compound	symmetry	case	theory	remark	result
bare (0001) surface of hexagonal La2O3	-	band of the symmetric N-C stretch of CH3 bonded to N (one mode per cell) at the reacting site after the step SiMe3(NMe2) → SiMe3* + NMe2*, lateral cell size 1.2 nm²	r2SCAN+rVV10	such values missed their lab check in r2SCAN+rVV10; the product may have lower forms	harmonic wavenumber 908 cm^-1
baddeleyite-type hafnia	-	barium–tungsten complex (BaHf–WHf), charge -2, spin 1, about C1 symmetry, nucleus: W with 7 O at 1.94 to 2.27 Å, part of the defect and with the most spin	PBEsol on HSE06 geometries	-	∫(ρ↑ − ρ↓) dV over the atom's Voronoi cell 1.317 electrons
monoclinic zirconium dioxide	-	zirconium-site technetium (TcZr), charge -1, spin 1, about C1 symmetry, nucleus: O with 2 Zr at 2.00 to 2.13 Å and 1 Tc at 2.02 Å, 2.02 Å from the atom with the most spin	HSE	-	¹⁷O isotropic hyperfine coupling constant 0.20 MHz; anisotropic part b of the ¹⁷O hyperfine interaction (A∥ = a_iso + 2b) -2.83 MHz; ¹⁷O nuclear quadrupole coupling e²Qq/h -2.41 MHz; EFG asymmetry parameter η 0.64; ∫(ρ↑ − ρ↓) dV over the atom's Voronoi cell 0.036 electrons; site-projected net spin of p character (PAW sphere) 0.011 electrons
clean Ta(110)	-	surface Ta atom (bonded to H and 10 Ta, and to 2 Si of the adsorbate; 0.1 Å above the adsorbate-free surface's top heavy atom) beside reacted Si2H6 (split into H2Si2 (on Ta) and 4 × H (on Ta)), adsorbed at an areal density of 0.81/nm²	RPBE ΔSCF on r2SCAN+rVV10 geometries	its lab check passed, but had no case like this; other products may be lower	Ta 4f7/2 BE (vs. EF, one-point calibration to experiment) 21.92 eV; tantalum 4f7/2 core-electron binding energy shift (ΔCEBE) from the same level in the substrate 0.36 eV
reaction Ir(EtCp)(cod)* + H* → Ir(cod)* + EtCpH* on Ir(211)	-	EtCpH: 1-ethylcyclopentadiene, cod: 1,5-cyclooctadiene	harmonic transition-state theory on RPBE//rev-vdW-DF2	an adsorbate's ring lies on the surface, and has nearly left its metal; the saddle is only one stage's, and another may be higher; the barrier may be far too high, as the path may not begin at the reactant's lowest pose; DFT didn't follow the whole path	log₁₀(k1/s⁻¹), forward step, per site with θ = 1 for each adsorbed reactant, T = 200 °C -1.7; log₁₀(k1/s⁻¹), forward step, per site with θ = 1 for each adsorbed reactant, T = 300 °C 0.9; log₁₀(k1/s⁻¹), forward step, per site with θ = 1 for each adsorbed reactant, T = 400 °C 2.8
ordered Hf0.5Zr0.5O2	No. 7	carbon–yttrium complex (CO–YHf), alloy with ordered site occupancies, energetically preferred defect structure taken separately for each charge	r²SCAN	the pair may not be bound; the supercell may bias an open shell's anisotropy; not checked against measurements	linear strain dependence of the formation energy under in-plane biaxial tension on (001), defect charge -2, Fermi level pinned at the valence band edge -232 meV/%; slope of defect formation energy vs. tensile strain, uniaxial stress along [100], charge -2, Fermi level at the valence band edge -31 meV/%
hexagonal boron nitride	-	silicon–silicon complex (SiB–SiB), at the measured lattice, charge +1, spin 1/2, about C1 symmetry, nucleus: N with 2 B at 1.43 to 1.44 Å and 1 Si at 1.70 Å, 1.7 Å from the atom with the most spin	r2SCAN on HSE06 geometries	-	¹⁴N nuclear quadrupole coupling constant -1.26 MHz; ∫(ρ↑ − ρ↓) dV over the atom's Voronoi cell 0.057 electrons
the reaction Rh(acac)3* → Rh(CH3C(O)CHC(CH2)O)(acac)2* + H* on Rh(111) precovered with 11.4 Al per nm²	-	1.57 nm² cell, acac: acetylacetonate	rev-vdW-DF2	the layer has a lower arrangement that the search missed; the surface itself rearranges; the search may have missed a lower arrangement of the layer	C-H bond length in the transition state (breaking bond) 1.59 Å; ν_imag of the transition state (magnitude, slab frozen) 961 cm^-1; net charge on the adsorbate at the saddle point (Bader partitioning) -4.29 e; ZPE(TS) − ZPE(reactant state) -0.19 eV
bare CoSi2(111), ending in a Si-Co-Si trilayer	-	surface Co atom (bonded to 7 Si, and to W of the adsorbate; 0.7 Å below the adsorbate-free surface's top heavy atom) beside intact adsorbed WOCl4, coverage 0.91 per nm²	PBEsol ΔSCF on r2SCAN+rVV10 geometries	its lab check passed, but had no case like this; partly dissociated, with a bond stretched by over 18%; its calibration, in a metal, may not carry over; at best metastable, as a reacted form is lower	Co 2p3/2 BE (vs. EF, one-point calibration to experiment) 778.58 eV
aluminum nitride (AlN)	-	silicon–vacancy complex (SiAl–VAl), total magnetic moment 2 μB for q = 0 and 1 μB for q = -1	HISS + one-dimensional multiphonon theory with HSE06 coupling	from an extrapolated curve; other routes probably dominate; such values missed their lab check badly, and real capture can be far faster	σp (direct multiphonon, 300 K, q = -1) 8.8e-20 cm²
bare α-quartz SiO2(0001), closed by siloxane bridges	-	etch step (*O)4Si + HF(g) → (*O)3SiF + *OH (HF breaking the Si-O back bond), lateral cell area of 1.44 nm²	r2SCAN+rVV10	not checked against measurements	reaction energy relative to the separated reactants, at the most favorable site found -1.11 eV
sapphire (aluminum oxide)	-	magnesium–copper complex (Mg_Al–Cu_i), charge -1, spin 1/2, about C3 symmetry, nucleus: Mg with 6 O at 1.91 to 2.20 Å, part of the defect, 2.48 Å from the atom with the most spin	r2SCAN on HSE06 geometries	this charge is never the stable one; the isotropic part lacks core polarization	isotropic hyperfine constant a(²⁵Mg) -0.62 MHz; anisotropic ²⁵Mg hyperfine coupling constant b (A∥ = a + 2b) -0.07 MHz